{"compound": "reaction Ru(chd)(CO)3* → Ru(CO)3* + chd* on Al-terminated RuAl(100) precovered with 14.9 Al per nm²", "system": "1.61 nm² cell, chd: 1,3-cyclohexadiene", "method": "rev-vdW-DF2", "remark": "the layer is metastable; DFT didn't follow the whole path", "Ru-C distance in the transition state (breaking bond) [Å]": 2.14, "magnitude of the transition state's imaginary frequency (rigid slab) [cm-1]": 29, "net Bader charge on the adsorbate in the transition state [e]": -4.89, "zero-point correction to the forward barrier [eV]": -0.07}
{"compound": "an adatom of Si on free-standing monolayer InSe", "method": "rev-vdW-DF2", "remark": "such values missed their lab check", "transition level above valence band (+2/+1) [eV]": 0.22, "transition level below conduction band (+2/+1) [eV]": 1.25, "transition level relative to the vacuum level (+2/+1) [eV]": -5.94}
{"compound": "m-HfO2", "system": "magnesium atom occupying a hafnium lattice site complexed with a tungsten atom occupying a hafnium lattice site, charge +1, spin 1/2, about C1 symmetry, nucleus: Hf with 7 O at 2.03 to 2.21 Å, 2.17 Å from the atom with the most spin", "method": "r2SCAN on HSE06 geometries", "remark": "this charge is never the stable one; the isotropic part lacks core polarization", "isotropic ¹⁷⁷Hf hyperfine coupling a [MHz]": -18.9, "axial ¹⁷⁷Hf hyperfine coupling b (A∥ = a + 2b) [MHz]": -0.81}
{"compound": "TiSi2", "space_group": "Fddd", "system": "randomly placed W atoms on Ti sites, 6.2 per 100 lattice sites, or 19% of the Ti sites", "method": "PBEsol", "density of states at the Fermi level [states/(eV atom)]": 0.23}
{"compound": "TiSi", "space_group": "Pnma, orthorhombic", "system": "dissolved W, rich limits set by the pure elements or spontaneous vacancies, ignoring other compounds", "method": "optB86b-vdW on r2SCAN geometries", "remark": "the same calculation in r2SCAN missed its lab check", "equilibrium activation energy of diffusion by Ti vacancies, from its most stable site (Ti-rich) [eV]": 6.91, "equilibrium activation energy of diffusion by Ti vacancies, from its most stable site (Si-rich) [eV]": 5.37}
{"compound": "reaction Ni(Me-amd)2* → Ni(Me-amd)* + Me-amd* on Al/Ni-terminated NiAl(110) precovered with 11.0 H per nm²", "system": "1.64 nm² cell, Me-amd: N,N'-dimethylacetamidinate", "method": "r2SCAN+rVV10//rev-vdW-DF2", "remark": "the same calculation in rev-vdW-DF2 missed its lab check on clean surfaces' barriers; the barrier may be far too high, as the path may not begin at the reactant's lowest pose; it binds differently on the clean surface", "energy of the transition state less that on the clean surface, both relative to the gas [eV]": 0.76}
{"compound": "Ga2O3 in the amorphous state", "system": "Ga atom (neighbours O at 1.82, 1.83, 1.98, 2.01 and 2.22 Å; nearest metal Ga at 2.82 Å; 2.66 Å from the defect) at an O vacancy (charge +2; the missing O was bonded to 3 Ga; nearest metals Ga at 2.4 Å, Ga at 2.7 Å, Ga at 2.8 Å, Ga at 3.0 Å and Ga at 3.0 Å)", "method": "r2SCAN", "remark": "not checked against measurements; a learned potential made the glass; without the cell's charged background, about 0.2 eV higher per unit of positive charge; with the core hole its sign may differ", "initial-state Ga 1s binding-energy shift (relative to its element's mean in the defect-free film) [eV]": 0.28, "initial-state Ga 1s binding-energy shift (relative to the same atom without the defect) [eV]": 0.55}
{"compound": "(001)-oriented polar orthorhombic Hf0.5Zr0.5O2 (space group Pca2_1) between short-circuited (110)-oriented molybdenum electrodes", "system": "8 cation planes thick, ordered alloy, bcc Mo strained to fit the film, abrupt single-domain model, polarization counted from cubic fluorite, with 1/6 O removed for each outermost cation at its top interface, polarized toward the top interface", "method": "RPBE on r2SCAN+rVV10 geometries", "remark": "not checked against measurements", "shift of the top interface's electron barrier from the stoichiometric interface's [eV]": 0.13}
{"compound": "polar orthorhombic (Pca21) ZrO2 with Y on 3.12% of the cation sites and H on 1.56% of the anion sites", "system": "stress-free, one quasi-random Zr31YO63H cell, uniform polarization reversal with the polar and spacer layers swapping roles", "method": "LDA", "remark": "the same calculation in r2SCAN+rVV10 missed its lab check; real films switch at far lower fields", "intrinsic coercive field from the path's steepest slope (forward) [MV/cm]": 9.4, "intrinsic coercive field from the path's steepest slope (backward) [MV/cm]": 9.7}
{"compound": "hydroxylated h-La2O3(0001) slab carrying 10.0 OH groups per nm²", "system": "band of the O-H stretch of OH bonded to three La (the lower in wavenumber of 2 such; one mode per cell) at the reacting site before the step O-H* + MoO2Cl2 → O-MoO2Cl* + HCl, 1.2 nm² cell", "method": "PBEsol", "remark": "such values missed their lab check in r2SCAN+rVV10; one of several forms of this termination", "harmonic wavenumber [cm-1]": 3658}
{"compound": "amorphous indium zinc oxide with an atomic In:Zn ratio of 1:2", "system": "O atom (bonded to 3 In and 1 Zn; 3.20 Å from the defect) at interstitial H (charge -1; as a hydroxyl; nearest metals In at 2.4 Å, Zn at 2.5 Å, Zn at 2.5 Å, In at 2.6 Å and Zn at 3.4 Å)", "method": "r2SCAN", "remark": "such values missed their lab check; a learned potential made the glass; it may ionize in a larger cell; metals trap two of the electrons, and in HSE06 such forms are almost never as stable as charge +1", "quadrupole coupling C_Q of ¹⁷O [MHz]": 3.13, "field-gradient asymmetry η": 0.39}
{"compound": "WOF4_ads + Si(CH3)3_ads → WOF3_ads + SiF(CH3)3_ads over W(110)", "method": "harmonic transition-state theory on r2SCAN+rVV10//rev-vdW-DF2", "remark": "the same calculation in rev-vdW-DF2 missed its lab check on barriers; the path may rise further; only an estimate, as no saddle converged; further bonds break past the saddle", "log10 of the backward rate constant in s⁻¹ (300 °C, per site at unit coverages)": -0.5}